DFT results

1. amorphous InGaZnO4 (cooled at 270 K/ps), Zn atom (neighbours O at 1.93, 1.94, 1.97 and 2.11 Å; nearest metal Ga at 3.08 Å; 2.49 Å from the defect) at interstitial H (charge +1; as a hydroxyl; nearest metals Zn at 2.5 Å, Zn at 2.5 Å, In at 2.7 Å, Ga at 3.0 Å and Ga at 3.0 Å): HSE06 on r2SCAN geometries (remark: such values missed their lab check; a learned potential made the glass) ⁶⁷Zn quadrupole coupling C_Q (eQV_zz/h) 20.0 MHz, quadrupolar asymmetry parameter ηQ 0.46